DFT-r2SCAN predicts that AlB2-type TiB2 (space group P6/mmm) has an absorption cross section per particle volume (C_abs/V) for a small sphere immersed in water, 400 to 700 nm of 15 μm²/μm³ and an absorption cross section per particle volume (C_abs/V) for a small sphere immersed in water, 700 to 1350 nm of 4.3 μm²/μm³.
r2SCAN+rVV10 gives C₆H₈Be₂F₆N₄ (space group #15) a closest N–H contact distance of 1.03 Å, a closest C–H contact distance of 1.08 Å, a shortest C–C bond length of 1.40 Å and a closest Be–F contact distance of 1.52 Å.
DFT-r2SCAN gives Hf₄CoCuP₂ (space group #6) a volume per atom of 16.2 Å^3/atom.
r2SCAN+U predicts that CaLaMnMoO₆ (space group #7) has a magnetic moment per atom of 0.00 μB/atom.